Simulation summary

crystal & space group & case & method & remark & result \\
\hline
monoclinic ZrO$_{2}$ & P2$_{1}$/c & Be$_{Zr}$, net magnetization 0 μB (q = 0), 1 μB (q = -1), metastable geometry for q = -1 & DD-r2SCAN & it has rearranged away from the named sites; the same atoms are lower as another defect; one charge is never the lowest (negative U) & trap level E$_{t}$ − E$_{v}$ (0/−) 2.18 eV; trap depth E$_{c}$ − E$_{t}$ (0/−) 3.83 eV \\
ZB InP & - & nearest-neighbor Mg$_{In}$–P$_{In}$ pair, charge 0, spin 1/2, about C1 symmetry, nucleus: In with 4 P at 2.55 to 2.60 Å, 6.38 Å from the atom with the most spin & HSE06 & - & net spin within the atom's Voronoi cell 0.011 electrons; s-orbital spin population in the atom's PAW sphere 0.003 electrons; PAW-sphere p spin population of the atom 0.005 electrons; d-projected spin magnetization within the atom's PAW sphere 0.003 electrons \\
hydroxylated hexagonal La$_{2}$O$_{3}$(0001) surface with 10.0 OH/nm² & - & band of the bend of OH bonded to three La (the 4th highest in wavenumber of 4 such; one mode per cell) at the reacting site after the step O-H* + O-HfCl3* → (O)2HfCl2* + HCl (earlier: HfCl4 binds at O-H and loses Cl as HCl), computational cell 1.2 nm² in area & PBEsol & such values missed their lab check in r2SCAN+rVV10; one of several forms of this termination; the product may have lower forms; less sure, as it couples to atoms that were held & harmonic frequency ω 452 cm^-1 \\
PtAl$_{2}$ & Fm$\bar{3}$m & freestanding (110) thin film (t = 0.21 nm), number of atomic layers N = 1 & r2SCAN & - & density of states at the Fermi level 0.567 states/(eV atom) \\
wurtzite AlN with In on 4.17% of the cation sites and Y on 4.17% of the cation sites & - & stress-free, one quasi-random Al44In2Y2N48 cell, lowest unconstrained path found for polarization reversal in 48 formula units & r2SCAN+rVV10 & - & volume per cation site (TS) 22.01 Å^3; axial ratio c/a at the transition state 1.602; theoretical energy gap (at the transition state) 3.64 eV \\
amorphous In-Ga-Zn oxide (In:Ga:Zn = 2:1:2) & - & Zn atom (bonded to 4 O; 3.29 Å from the defect) at two interstitial H from a split H2 (charge 0; as one H on metal and a hydroxyl; the metals nearest to either H are Zn at 1.6 Å, In at 2.7 Å, In at 2.8 Å, Zn at 2.8 Å and In at 3.1 Å) & r2SCAN & such values missed their lab check; a learned potential made the glass & ⁶⁷Zn NQCC (C_Q) -18.9 MHz; electric-field-gradient (EFG) asymmetry η 0.47 \\
adatom-reconstructed clean Si(111)-2×2 & - & reaction Al(CH3)3(g) → Al(CH3)2* + CH3* (dissociative adsorption; Al(CH3)2 goes to the Si rest atom and CH3 to the Si adatom) at an adatom and the nearest rest atom (bare Si and bare Si), slab model with a 1.54 nm² lateral cell & r2SCAN+rVV10 & this method missed its lab check on barriers & forward reaction barrier from the adsorbed state 0.20 eV; E$_{TS}$ − E(separated reactants) -0.95 eV; barrier for the reverse reaction 1.37 eV \\
cubic BAs & F-43m & Bi on B's site & r2SCAN with HSE06 band edges & a further charge may be stable & maximum stable charge state 2 e; q$_{min}$ (lowest stable charge state) 0.00 e \\
CaMgSi$_{2}$O$_{6}$ with an amorphous structure & - & reaction Mg-O + NH3 → Mg-NH2 + H-O of one molecule with one Mg-O bond, representative site with a 1.96 Å Mg–O bond, target Mg bound to 4 O, leaving O bound to 1 Si, 1 Mg and 1 Ca inclined at 104° and 127° to the bond & r2SCAN+rVV10 & this method missed its lab check on reaction energies; a learned potential made the glass; other bonds change too; the search is unsure in glasses with a metal; the attacked bond doesn't fully break & E(product) − E(empty glass) − E(free molecule) 1.41 eV \\
clean (110) face of rutile GeO$_{2}$ & - & recoil ejection of Ge from the surface, kick along the outward normal to the Ge atom, which has 6 Ge-O bonds to the surface and lies 1.09 Å below the highest atom, 1.07 nm² cell at 0 K, one trajectory after a recoil of 9.053 eV, the departing fragment being the kicked atoms with any ligands that hung on them, less any that have broken away & r2SCAN molecular dynamics & may be off, as the trajectory didn't conserve energy well & height gained by the departing fragment at t = 195.11 fs 3.52 Å \\
a-InGaZnO (In:Ga:Zn = 3:1:1) & - & In atom (bonded to 6 O; 3.75 Å from the defect) at an O vacancy with one H 2.2 Å away (charge -1; as H on metal; the missing O was bonded to 4 In; the metals nearest to the vacant site are In at 1.8 Å, In at 2.0 Å, In at 2.4 Å, In at 2.6 Å and In at 3.7 Å) & LAK on r2SCAN geometries & such values missed their lab check, which had only other elements; a learned potential made the glass; it may ionize in a larger cell; metals trap two of the electrons, and in HSE06 such forms are almost never as stable as charge +1 & C_Q(¹¹⁵In) 234 MHz \\
gaseous GeBr4 & - & name: germanium tetrabromide & G0W0@ωB97X-D3(BJ)//ωB97X-D3(BJ) & - & binding energy of occupied level 1, counted from the highest, with levels of like energy grouped 11.0 eV; binding energy of occupied level 2, counted from the highest, with levels of like energy grouped 11.5 eV; binding energy of occupied level 3, counted from the highest, with levels of like energy grouped 11.9 eV; binding energy of occupied level 4, counted from the highest, with levels of like energy grouped 13.7 eV; binding energy of occupied level 5, counted from the highest, with levels of like energy grouped 17.9 eV \\
H interstitial near the Ge(001) interface with SiO$_{2}$ & - & 0.4 Å into the amorphous SiO2 from interface 2, bonded to 1 O at charge +1, bonded to 1 O at charge -1, Fermi level at the VBM of Ge, against H2 molecules & r2SCAN & one site in one model; includes a wider rearrangement of the stack; its rebonding leaves an atom further out short of a bond; the H stays a proton, with its electrons on the stack's own atoms; its depth differs with its charge; not checked against measurements & formation energy, charge state -1 0.74 eV \\
cubic Y$_{2}$O$_{3}$ & Ia$\bar{3}$ & Hf$_{Y}$, charge 0, spin 1/2, on the Y site with 6 O at a mean 2.28 Å, about C1 symmetry, nucleus: Y with 6 O at 2.27 to 2.36 Å, 3.82 Å from the atom with the most spin & DD-PBE0 on HSE06 geometries & - & net spin within the atom's Voronoi cell 0.120 electrons \\
rutile SnO$_{2}$ & P4$_{2}$/mnm & nearest-neighbor N$_{O}$–H$_{i}$ pair, charge 0, Cs symmetry, local vibrational mode: the 2nd highest of 4, a bend or wag of H across its bond to N & PBEsol at r2SCAN's lattice & - & harmonic frequency ω 1183 cm^-1 \\
zinc-blende GaP & F$\bar{4}$3m & Ti$_{Ga}$, charge 0, spin 1/2, about D2 symmetry, nucleus: P with 4 Ga at 2.36 Å, 5.96 Å from the atom with the most spin, mean of 4 alike & PBEsol on HSE06 geometries & another electronic state than HSE06's; the isotropic part lacks core polarization; in a test radical the isotropic part was over 25% off the all-electron value & isotropic ³¹P hyperfine coupling constant 5.44 MHz; anisotropic part of the ³¹P hyperfine tensor, (A∥ − a$_{iso}$)/2 0.45 MHz \\
bare TiN(100) & - & Si atom (in H6NSi2; bonded to 3 H and N; one of 2 alike) of the adsorbed product of the step SiH3(NSi2H6) → SiH3* + NSi2H6*, coverage 0.86 per nm² & PBEsol ΔSCF on r2SCAN+rVV10 geometries & its lab check passed, but had no case like this; the program warned about the relaxation's electronic state; the product may have lower forms & Si 2p3/2 binding energy (referenced to the Fermi level, calibrated to one measured line) 101.52 eV \\
hydroxylated α-Al$_{2}$O$_{3}$(0001) (15.3 bridging OH/nm²) & - & C atom (in C8H17Cu2N2; bonded to 2 N and C) of the adsorbed product of the step O-H* + [Cu(iPr-amd)]2 → O-Cu2(iPr-amd)* + HiPr-amd (iPr-amd = N,N'-diisopropylacetamidinato), surface coverage 0.73 nm⁻² & r2SCAN on r2SCAN+rVV10 geometries & the product may have lower forms; less sure, as electrons probably drifted into a level that the hole pulls down & Bader charge on C in the core-hole state, including the charge of the hole -0.19 e; screening electrons gained by the adsorbate with the core hole (Bader count, which overstates charge transfer) 0.16 \\
TiN(001)/m-ZrO$_{2}$(010)/TiN(001) stack with 5.5 extra O atoms per nm² & - & O atom (bonded to 1 Mg at 2.06 Å and 3 Zr at 2.10 to 2.30 Å; bonded to the added Mg; 4.4 Å into the monoclinic ZrO2(010) from the electrode's outer plane) at Mg on Zr's site (3.2 Å into the monoclinic ZrO2(010) from the electrode's outer plane) in a stack & PBEsol ΔSCF on r2SCAN geometries & atoms' shifts narrowly missed their lab check; one small model of the interface; includes a wider rearrangement of the stack; the oxide's binding energies are probably too high & O 1s BE (vs. E$_{F}$, calibrated to one measured line) 530.72 eV \\
8-formula-unit perovskite BaZrO$_{3}$ cell containing 1 La and 1 Li in place of Ba atoms & - & most stable configuration found, fully relaxed, Pm symmetry, pseudocubic a ≤ b ≤ c, clamped single-domain values at 0 K & LDA & the same calculation in r2SCAN+rVV10 missed its lab check; the cell is polar, so this may be a frozen ferroelectric's response & isotropic average of the static dielectric tensor 49.5; static dielectric tensor component ε$_{aa}$ 47.8; b-axis static k value 43.6; static permittivity parallel to the c axis 57.0 \\
cubic zinc-blende AlN with 4.17% of the cations substituted by Mg and 4.17% by Ge & - & zero pressure, one Al$_{44}$Mg$_{2}$Ge$_{2}$N$_{48}$ SQS & r2SCAN & not checked against measurements & total energy relative to the wurtzite structure 56.2 meV per formula unit \\
gaseous Ir(dmae) & - & name: (2-dimethylaminoethoxo)iridium & binary-encounter-Bethe (BEB) theory on G0W0 levels//ωB97X-D3(BJ) & not checked against measurements & ⟨σ$_{ion}$ v⟩ for Maxwellian electrons at kT_e = 2 eV 3.6e-15 m³/s; ⟨σ$_{ion}$ v⟩ for Maxwellian electrons at kT_e = 3 eV 1.6e-14 m³/s; ⟨σ$_{ion}$ v⟩ for Maxwellian electrons at kT_e = 5 eV 6.2e-14 m³/s; ⟨σ$_{ion}$ v⟩ for Maxwellian electrons at kT_e = 10 eV 2.3e-13 m³/s \\
NH2 adsorbed on Ru(10-15) precovered with 2.4 Me-amd per nm² & - & 1.69 nm² cell, Me-amd: N,N'-dimethylacetamidinate & RPBE//rev-vdW-DF2 & the same calculation in rev-vdW-DF2 missed its lab check on clean surfaces & formation energy with NH$_{3}$(g) and H$_{2}$(g) as reference states 0.11 eV \\
a-InGaZnO (In:Ga:Zn = 2:1:3) & - & O atom (neighbours Zn at 1.85 Å (which has 4 O), Zn at 1.91 Å (4 O), Zn at 1.94 Å (4 O); 3.01 Å from the defect) at an O vacancy holding one H (charge -1; as H on metal; the missing O was bonded to 2 In, 1 Ga and 1 Zn; nearest metals In at 2.0 Å, In at 2.2 Å, Zn at 2.5 Å, Ga at 3.0 Å and Zn at 3.1 Å) & HSE06 ΔSCF on r2SCAN geometries & not checked against measurements; a learned potential made the glass; metals trap two of the electrons, and in HSE06 such forms are almost never as stable as charge +1; without the cell's charged background, about 0.2 eV higher per unit of positive charge & O 1s core-level binding energy shift relative to the O average in the defect-free film -0.69 eV \\
Ta(110) + 19.6 O/nm² (adsorbed on the bare surface) & - & periodic surface cell, 0.92 nm² in area & r2SCAN+rVV10 & a rebuilt layer, which a real surface needn't reach; from a provisional projection & average back-bond ICOHP to Ta before surface modification (bonds that stay intact, surface Ta that receives 1 added O) -2.11 eV; mean ICOHP of the intact Ta–Ta back bonds after modification, for surface Ta bonded to 1 added O -1.90 eV \\
H$_{2}$SO$_{5}$-driven aqueous oxidation of the Si-C bond of the cluster Si(OH)F$_{2}$-CH$_{2}$SiH$_{3}$, modelling SiC or SiCO & - & stepwise oxidation mechanism, with 3 additional explicit waters, etchant as a preformed complex at 1 M & ωB97M-V/SMD//B3LYP-D4 & this method missed its lab check & relative Gibbs energy of the pre-reactive complex (25 °C, separated reactants as zero) 20.6 kJ mol⁻¹; G$_{rel}$ of the intermediate (adduct, 25 °C, separated reactants as reference) 67.1 kJ mol⁻¹; Gibbs free energy of the product complex relative to the separated reactants at 25 °C -302.8 kJ mol⁻¹ \\
rutile TiO2 with 1 Bi for Ti and 1 Ta for Ti in 16 formula units & - & lowest arrangement found, stress-free, space group P1, the ideal rutile cell's axes a ≤ b, single domain at 0 K and fixed strain & PBEsol & the same calculation in r2SCAN+rVV10 missed its lab check; the rutile cell can't hold a distortion that may lower it; functionals disagree on how polar it is; seems to include a switch that may be irreversible; the cell is polar, so this may be a frozen ferroelectric's response; undoped rutile TiO2 comes out much too soft & effective dielectric constant along the c axis over a ±1 MV/cm field range 405; change in c-axis polarization on applying 1 MV/cm along c with the stiffer polarity 27.32 μC/cm²; capacitive energy density on charging to 1 MV/cm along +c or −c, whichever is dielectrically stiffer 10.17 J/cm³; field-induced polarization at 1 MV/cm along c (softer field polarity) 44.21 μC/cm²; dielectric energy storage density at 1 MV/cm along the more polarizable of the +c and −c directions 10.25 J/cm³ \\
amorphous In-Ga-Zn oxide (In:Ga:Zn = 4:1:1) & - & O atom (bonded to 2 In and 1 Ga at 1.89 to 2.24 Å), defect-free, quenched sample 5 & r2SCAN with semicore states & such values missed their lab check; a learned potential made the glass & ¹⁷O C_Q 4.85 MHz \\
4H-SiC & P6$_{3}$mc & nearest-neighbor Al$_{Si}$–B$_{C}$ pair, 4H polytype, charge -1, spin 1/2, on the hexagonal site of Si and the quasi-cubic site of C, about Cs symmetry, nucleus: Al with 3 C at 1.96 Å and 1 B at 2.12 Å, part of the defect, 2.12 Å from the atom with the most spin & DD-PBE0 on HSE06 geometries & - & ²⁷Al nuclear quadrupole coupling constant (NQCC) 10.4 MHz; net spin within the atom's Voronoi cell 0.141 electrons \\
gaseous MnCp(CO)2(OH2) & - & name: aquadicarbonyl(cyclopentadienyl)manganese & ωB97M-V without VV10//ωB97X-D3(BJ) & - & dipole moment μ 3.48 D \\
amorphous InZnO_x (In/Zn = 1/3) & - & O atom (bonded to 2 In and 2 Zn; 3.53 Å from the defect) at interstitial H (charge +1; as a hydroxyl; nearest metals Zn at 2.3 Å, In at 2.5 Å, In at 2.5 Å, In at 2.7 Å and In at 2.8 Å) & LAK on r2SCAN geometries & such values missed their lab check; a learned potential made the glass & ¹⁷O C_Q -2.50 MHz \\
reaction Ru(dmbd)(CO)3* → Ru(dmbd)(CO)2* + CO* on Al-terminated RuAl(100) precovered with 1.9 CH3CH(CH2)CH3 per nm² & - & 1.61 nm² cell, dmbd: 2,3-dimethylbutadiene & harmonic transition-state theory on r2SCAN+rVV10//rev-vdW-DF2 & the same calculation in rev-vdW-DF2 missed its lab check on clean surfaces' barriers; the saddle has no imaginary mode on a rigid slab; may be too fast, as any rise to the separated fragments isn't counted & log10(k$_{f}$/s⁻¹) at 200 °C 6.5; log10(k$_{f}$/s⁻¹) at 300 °C 7.6; log10(k$_{f}$/s⁻¹) at 400 °C 8.3 \\